Calculated properties

In4AsP3 in Cm; DFT-PBEsol; bulk modulus: 64 GPa
V3Se2 in I4/mmm; HSE06+D3(BJ); bulk modulus: 107 GPa
Nb2TiSnS8 in P-1; rVV10; bulk modulus: 38 GPa
Hf2Ta2CN3 in P3m1; DFT-PBEsol; bulk modulus: 307 GPa
W3Cr in Fm-3m; DFT-HSE06; bulk modulus: 311 GPa
Cu3Ni in Pm-3m; DFT-r2SCAN; bulk modulus: 178 GPa
Sr2IrPdN2 in Pmmm; DFT-PBEsol; bulk modulus: 109 GPa
Mg2CdZnTe4 in P-4m2; DFT-PBEsol; bulk modulus: 41 GPa
CuInSe2 in I-42m; DFT-PBEsol; bulk modulus: 22 GPa [measured: CuInSe2 (chalcopyrite, I-42d): bulk modulus = 62 GPa]
Pb2AlNbO6 in Fm-3m; DFT-PBEsol; bulk modulus: 185 GPa
PbNb2O6 in C2/m; DFT-PBEsol; bulk modulus: 95 GPa
BaYZn3Ag in Cc; PET-OMat-S (machine-learned potential); bulk modulus: 45 GPa
Cs2AuCl in Cmcm; PET-MAD-S 1.6 (machine-learned potential); bulk modulus: 13 GPa
HfTiZnGa in I-4m2; PET-MAD-S 1.6 (machine-learned potential); bulk modulus: 110 GPa
cooperite (PtS); DFT-r2SCAN; bulk modulus: 145 GPa
La2CuZnAl6 in P4mm; PET-OMat-S (machine-learned potential); bulk modulus: 76 GPa